Calculated properties

In_Al in NiAl(100) (Al termination, depth 2.9 Å) by r2SCAN+rVV10 on rescaled rev-vdW-DF2 geometries (remark: the same calculation in rev-vdW-DF2 missed its lab check on pure metals) => energy of the impurity at this site relative to the same kind of site 5.7 Å deep (negative means more stable here) -0.20 eV
amorphous SiO2 with 4.1 OH per nm², reaction O-H* + O-B(NMe2)2* → (O)2B(NMe2)* + HNMe2 (later ligand exchange; following O-H* + B(NMe2)3 → O-B(NMe2)2* + HNMe2; the grafted B is bonded to one O of the surface), 1.45 nm² cell by transition-state theory on RPBE//r2SCAN+rVV10 (remark: r2SCAN+rVV10 missed its lab check on barriers; one patch of a glass that a learned potential made) => log₁₀[k(100 °C)/s⁻¹] for the barrier-crossing step 2.4, log₁₀[k(200 °C)/s⁻¹] for the barrier-crossing step 4.5, log₁₀[k(300 °C)/s⁻¹] for the barrier-crossing step 5.9, log₁₀[k(400 °C)/s⁻¹] for the barrier-crossing step 6.9
(100)-oriented Si0.5Ge0.5 with a 2×1 surface whose dimer atoms each carry one Cl, etch step (*Si)SiCl3 + *Ge-Cl → *Si-*Ge + SiCl4(g), where the two that stay were already bonded before the step (SiCl4 leaving, with a neighbour's Cl; once the site has reacted with 2 HCl), Si center with initial d(Si–Cl) = 2.04, 2.04, 2.04 Å and d(Si–Si) = 2.38 Å, breaking the 2.38 Å bond, cell area 1.22 nm² by r2SCAN+rVV10 (remark: includes the strain of a crowded layer; one random arrangement of the alloy) => transition-state shift in the cell's outward dipole moment, referenced to the surface before the step 0.22 e Å, Hirshfeld atomic charge q(Ge) of the reacting atom at the TS 0.07 e, Hirshfeld atomic charge q(Cl) of the reacting atom at the TS 0.01 e
H solute at the fcc Al Σ3 (111)[1-10] STGB (coherent twin), interstitial solute, N/A = 2.89 nm⁻² by PBEsol + Landauer transport (remark: the same calculation in r2SCAN missed its lab check on pure metals' clean boundaries; the solute hardly binds there; the solute's site lies off the boundary plane; may not be converged) => solute-induced increase in specific grain boundary resistance 0.068 fΩ m², AR 0.200 fΩ m², mean reflection coefficient for electrons 22.7 %, Landauer conductance per unit area 1.138 ×10¹⁵ S/m²
reaction Ti(CH3)* → Ti* + CH3* on Si/Ti-terminated C54-TiSi2(131) (axes a < b < c) by harmonic transition-state theory on RPBE//rev-vdW-DF2 => log10(k_1/s⁻¹), forward step, T = 200 °C 2.9, log10(k_1/s⁻¹), forward step, T = 300 °C 4.6, log10(k_1/s⁻¹), forward step, T = 400 °C 5.7, log10 of the reverse rate constant in s⁻¹ at 300 °C, per site at unit coverages 9.8
Ge(111) capped by a monolayer of H, one on each topmost Ge, etch step Br2(g) → Br (on a further Ge) + Br (on the site's own Ge), with the surface's Ge-Ge and Ge-Ge (the named bond) parted (the first reaction of Br2 near the Ge-Ge back bond of (*Ge)2GeBr2; once the site has reacted with 1 HBr), 1.25 nm² surface cell by HSE06-D3(BJ)//r2SCAN+rVV10 (remark: r2SCAN+rVV10 missed its lab check on barriers; a lower path may exist; another bond may react more easily) => intrinsic activation energy (relative to the adsorbed reactant) 0.91 eV, E_TS relative to the separated reactants 0.40 eV, reverse activation energy 0.45 eV
alpha-Al2O3 in R-3c, interstitial Pt, net spin 1 μB at charge +1 and 0 μB at charge 0 by HISS (remark: this method missed its lab check) => (0/+1) thermodynamic transition level above the valence band edge 4.74 eV, donor ionization energy (0/+1) 4.70 eV
InP (110) surface, otherwise clean, reaction AsH3(g) + CH3* → AsH2* + CH4(g) (exchange with a surface group; the molecule's H atom bonds to the surface group's C atom, and the rest of the molecule stays on the surface) at a surface In atom, P-H at a neighbouring site, 1.47 nm² periodic surface cell by ωB97M-V//r2SCAN+rVV10 (remark: not checked against measurements) => adsorption energy prior to reaction, negative for binding -0.74 eV, reaction energy with both reactants and products at infinite separation -1.08 eV, reaction energy from separated reactants to adsorbed products, before desorption -1.38 eV, E_des of the gaseous product 0.30 eV
reaction Al(CH3CH(CH2)CH3)3Cl* + ZrCp2Cl* → Zr(CH3CH(CH2)CH3)Cp2Cl* + Al(CH3CH(CH2)CH3)2Cl* on Al-terminated D023-ZrAl3(110) by r2SCAN+rVV10//rev-vdW-DF2 (remark: the same calculation in rev-vdW-DF2 missed its lab check; a much lower path may exist; only an estimate, as no saddle converged) => E_TS − E_IS, with the reactants adsorbed separately as the initial state 1.75 eV
wurtzite ZnO in P63mc, interstitial C, charge +1, 1 unpaired electron, no free-carrier scattering, 1e20 defects/cm³ by r2SCAN + T-matrix and Boltzmann transport (remark: this method missed its lab check on dopants that give free carriers; the defect's scattering is probably a little low; leaves out scattering by the defect's spin or reorientation; the longest shear waves are probably too slow; rough, as an atom is too loosely held to be harmonic) => mode-averaged phonon-defect scattering rate at ν = 0.5 THz 0.084 ns⁻¹, mode-averaged phonon-defect scattering rate at ν = 1 THz 0.97 ns⁻¹
monoclinic HfO2 in P21/c, #14, Sn_Hf-Ta_Hf, spin magnetic moments of 1 and 0 μB in charge states 0 and -1, respectively by DFT-HSE06 (remark: one charge is never the lowest (negative U)) => acceptor ionization energy (-1/0) 4.06 eV, (-1/0) thermodynamic transition level below the conduction band edge 1.66 eV
shorted parallel-plate capacitor made of (0001)-oriented WZ Al0.67Sc0.33N and (111)-oriented, titanium-terminated TiN electrodes, 8 cation planes thick, ordered alloy with zigzag chains of the rarer cation, rock-salt TiN strained to fit the film, abrupt single-domain model, with Hf in place of all the outermost cations at its top interface, polarized toward the top interface by r2SCAN+rVV10 (remark: the same calculation in HSE06 missed its lab check; the electrode is strained by up to 5.6%) => φ_Bn at the interface where P points from the electrode into the film 0.51 eV, E_C − E_F at the interface that the polarisation points towards 0.91 eV, hole SBH at the interface on the tail side of the polarization vector 2.74 eV, hole SBH at the interface on the head side of the polarization vector 2.34 eV
ZnMgSe2 in P-4m2, #115, Zr_Zn, ordered alloy, chemical potentials referenced to the elemental phases by DFT-HSE06 (remark: a hybrid suits this metal reservoir poorly; not checked against measurements) => formation energy for E_F in the middle of the band gap -0.04 eV, defect charge state q (E_F at midgap) 2 e, formation energy (charge +2, Fermi level at VBM) -2.98 eV, formation energy (charge +1, Fermi level at VBM) -1.44 eV, formation energy (charge 0, Fermi level at VBM) 1.20 eV
amorphous multicomponent oxide with In, Ga and Zn cations in a mole ratio of 1:3:6, Zn atom (bonded to 4 O; 3.98 Å from the defect) at an O vacancy holding one H (charge -1; as H on metal; the missing O was bonded to 1 Ga and 3 Zn; nearest metals Zn at 1.9 Å, Zn at 2.0 Å, Ga at 2.1 Å, Zn at 2.7 Å and Ga at 2.8 Å) by LAK on r2SCAN geometries (remark: such values missed their lab check; a learned potential made the glass; metals trap two of the electrons, and in HSE06 such forms are almost never as stable as charge +1) => ⁶⁷Zn NQCC (C_Q) -15.3 MHz
product complex of the gas-phase ligand exchange WO2Cl2 + Al(N(CH3)2)3 → WO2(N(CH3)2)Cl + Al(N(CH3)2)2Cl, singlet state by ωB97X-D3(BJ) => W–Cl separation for the bond that undergoes scission in the reaction 4.60 Å, W-Cl MBO (bond broken on reaction) 0.00, Al–N separation for the bond that undergoes scission in the reaction 4.42 Å, Al-N MBO (bond broken on reaction) 0.00, W–N distance (bond formed in the reaction) 1.92 Å, bond order (Mayer) of the W–N bond formed on going from reactants to products 1.28
O-doped cubic BN (F-43m) with 6.25% of the N sites substituted (5.3×10²¹ cm⁻³), periodically doped with neutral impurities, r2SCAN cell parameters from before doping, excluding SOC by DFT-r2SCAN (remark: not checked against measurements) => number of free electrons per dopant atom 1